First-principles data

- TbNi2As2 (space group Pnma), (101) surface: DFT-r2SCAN (remark: on the Tb side of (101), nearest to Ni) adsorption energy ΔE_ads of CH₄ dissociated into neighboring fragments, calculated with r2SCAN 0.34 eV
- RuThGe₂ (space group Pnma, orthorhombic), (101) surface: DFT-r2SCAN (remark: on (101), nearest to Ge and Th) adsorption energy ΔE_ads of CH₄ dissociated into neighboring fragments, calculated with r2SCAN 0.39 eV
- L21 SnCuRh₂, (110) surface: DFT-r2SCAN (remark: on (110), nearest to Rh) adsorption energy ΔE_ads of CH₄ dissociated into neighboring fragments, calculated with r2SCAN 0.08 eV
- InRh₂Zr₂ (space group P4/mbm, tetragonal), (201) surface: DFT-r2SCAN (remark: on (201), nearest to Rh) adsorption energy ΔE_ads of CH₄ dissociated into neighboring fragments, calculated with r2SCAN -0.09 eV
- SnZrCu₂ (space group P6₃/mmc, hexagonal), (112̄0) surface: DFT-r2SCAN (remark: on (11−20), nearest to Cu and Zr) adsorption energy ΔE_ads of CH₄ dissociated into neighboring fragments, calculated with r2SCAN -0.33 eV
- Pt₃ScGe (space group P4mm, tetragonal), (001) surface: DFT-r2SCAN (remark: on the ScPt side of (001), nearest to Pt) adsorption energy ΔE_ads of CH₄ dissociated into neighboring fragments, calculated with r2SCAN -1.02 eV
- Ni₄Nd₂GeP₃ (space group P4mm, tetragonal), (103) surface: DFT-r2SCAN (remark: on the second side of (103), nearest to Ni) adsorption energy ΔE_ads of CH₄ dissociated into neighboring fragments, calculated with r2SCAN 0.76 eV
- Zn₄Cu₂Ir₂La₃ (space group Immm, orthorhombic), (011) surface: DFT-r2SCAN (remark: on (011), nearest to Ir and La) adsorption energy ΔE_ads of CH₄ dissociated into neighboring fragments, calculated with r2SCAN -0.03 eV
- Co₂ThSi₂ (space group I4/mmm, tetragonal), (103) surface: DFT-r2SCAN (remark: on (103), nearest to Co) adsorption energy ΔE_ads of CH₄ dissociated into neighboring fragments, calculated with r2SCAN 0.78 eV
- NiEuGe₂ (space group Cmcm, orthorhombic), (010) surface: DFT-r2SCAN adsorption energy ΔE_ads of CH₄ dissociated into neighboring fragments, calculated with r2SCAN -0.54 eV, adsorption energy of intact CH₄ (r²SCAN) -0.07 eV